crystal; symmetry; system; theory; result
Ti4MoCo3; P4/mmm; (110) surface, 10.7 Å film; r²SCAN; "mean distance to the nearest neighbour 2.490 Å; distance between the film's outermost nuclei 8.930 Å; shortest distance between two atoms 2.345 Å"
MgLa₂SiO₆(100); I4/m; 10.7 Å thick film; HSE; surface energy 1.15 J/m2